{"formula": "bare α-Al2O3(0001)", "case": "reaction SiMe3Cl → SiMe3* + Cl* (dissociative adsorption), 1.37 nm² cell", "xc": "RPBE//r2SCAN+rVV10", "remark": "r2SCAN+rVV10 missed its lab check on barriers", "activation energy from the adsorbed state [eV]": 1.43, "energy of the transition state above the separated reactants [eV]": 1.21, "energy barrier of the reverse step [eV]": 1.43}
{"formula": "wurtzite zinc monoxide", "case": "As at the O position (As_O), neutral defect, S = 1/2, directionally averaged", "xc": "r2SCAN + T-matrix and Boltzmann transport", "remark": "this method missed its lab check; leaves out scattering by the defect's spin or reorientation", "defect concentration nd that lowers κL by 10% at 300 K [cm^-3]": 5.6e+18, "defect concentration nd that lowers κL by 50% at 300 K [cm^-3]": 1e+20}
{"formula": "gaseous AlH3(NHMe2)", "case": "name: (dimethylamine)trihydridoaluminium", "xc": "B2GP-PLYP-D3(BJ)//ωB97X-D3(BJ)", "remark": "not checked against measurements", "vertical IP [eV]": 9.79, "adiabatic IE [eV]": 8.62}
{"formula": "the aqueous cleavage of the Al-N bond of Al(OH)2(H2O)-NHAl(OH)2(H2O) (a cluster model of AlN) by Cl⁻", "case": "3 further explicit waters, etchant at 1 mol/L, a path on which the metal first binds the new group", "xc": "LC-ωPBE-D3(BJ)/SMD//B3LYP-D4", "remark": "this method missed its lab check; the change with temperature is unreliable; the metal has fewer neighbors than in many solids, so may react far more easily than its film; the metal may hold too few waters; ωB97M-V's barriers on metals are below measured ones; forms with a further bridge, which can be much lower, were left out", "decadic logarithm of the Eyring–Polanyi rate per bond in s⁻¹ at 80 °C with etchant at 1 mol dm⁻³": 2.8}
{"formula": "β-Ga2O3", "sg": "C2/m", "case": "Hg on Ga's site, in its lowest form at each charge", "xc": "DFT-HSE06", "remark": "the supercell may bias an open shell's anisotropy; not checked against measurements", "lowest eigenvalue of the elastic dipole tensor in charge state 0 (positive for lattice expansion) [eV]": 10.2, "median of the three elastic dipole tensor eigenvalues for the defect with charge 0 (positive when the crystal tends to expand) [eV]": 11.4, "P1 in the 0 charge state (elastic dipole principal values ordered P1 ≥ P2 ≥ P3, positive for dilatation of the crystal) [eV]": 17.6}
{"formula": "TiN(111) capped by 1 ML O in the next-layer N positions, with one in three O bearing H", "case": "reaction OH* + aniline → NHPh* + H2O, simulation cell cross-section 0.93 nm²", "xc": "optB88-vdW//r2SCAN+rVV10", "remark": "r2SCAN+rVV10 missed its lab check on barriers", "activation barrier from the adsorbed state [eV]": 3.39, "saddle-point energy relative to the isolated reactants [eV]": 2.36}
{"formula": "Mo(110) with adsorbed SiBr2(CH3)2", "xc": "rev-vdW-DF2", "shortest Br-Mo distance (adsorbate Br, surface Mo) [Å]": 2.79, "longest C-Si bond length in the adsorbate [Å]": 1.86, "d(Si–Br) in the adsorbate [Å]": 2.29}
{"formula": "elementary step CCHCHCHC(C)CHC* + O* → CCHC(C)CHCHCC* + OH* on Ru(0001)", "xc": "harmonic transition-state theory on rev-vdW-DF2", "remark": "this method missed its lab check on barriers", "log10 of the forward rate constant in s⁻¹ at 200 °C, per site at unit coverages": -6.1, "log10 of the forward rate constant in s⁻¹ at 300 °C, per site at unit coverages": -2.7, "log10 of the forward rate constant in s⁻¹ at 400 °C, per site at unit coverages": -0.2, "log10 of the backward rate constant in site⁻¹ s⁻¹ at 300 °C and unit coverages": 5.1}